First-principles data

| compound | space group | case | theory | remark | result |
|---|---|---|---|---|---|
| CrHf₄NbN₆ | P3̄m1 | +1.2% [0001] uniaxial strain | GGA-PBEsol | - | average lateral strain -0.383 % |
| cubic potassium hexabromoplatinate | - | +1.2% [110]/[001] shear strain | PBE0@PBE | - | calculated direct band gap 2.808 eV |
| HfSi₅N₈ | I4̄ | - | PET-OMat-S (machine-learned potential) | doubtful: the cell is unstable against strain in DFT | arithmetic mean of the Voigt and Reuss shear moduli 63.43 GPa; VRH-averaged elastic modulus E 173.6 GPa; single-crystal elastic constant C11 268.5 GPa; single-crystal elastic constant C12 249.7 GPa; single-crystal elastic constant C13 171.3 GPa; single-crystal elastic constant C33 273.5 GPa |
| Al₃PN₂ | Cmc2₁ | - | GGA-PBE | - | volume 13 Å^3/atom |
| Co₄NiSi₁₀ | R3̄m | - | r²SCAN | - | calculated bandgap 0.0 eV |
| MgZnO₂ | R3̄m | - | LDA | doubtful: it includes the strain energy of another functional's geometry | energy per atom referenced to the C2/m atomic arrangement 8.350 meV per atom |
| NbZrO₄ | P4/mmm | +3.6% [110] uniaxial strain | TPSS | - | calculated bandgap 0.0 eV |
| CdI2-type tin(IV) selenide | - | +0.5% [112̄0] uniaxial strain | PBE+D3(BJ) | - | lowest optical phonon frequency at Γ (imaginary shown as negative) 123.4 cm-1 |
| LiFeS₂ | C2/m | - | GGA-PBEsol | not the ground state; doubtful | DOS within ~0.4 eV of EF 0.736 states/eV per atom |
| Eu₃MnTa₂O₉ | P3̄m1 | - | PBE+U | - | highest spin moment of any atom 6.740 μB |
| TiAl (titanium aluminide) | P2/m | +3% [001]/[010] shear strain | GGA-PBEsol | - | mean distance to the closest neighbouring atom 2.690 Å; shortest Ti–neighbor distance in the first coordination shell 2.724 Å; largest Ti–ligand distance in the first coordination shell 3.276 Å |
| Na2Co3P2Cl2 | C2/c | - | GGA-PBEsol | - | DOS within ~0.4 eV of EF 0.695 states/eV per atom |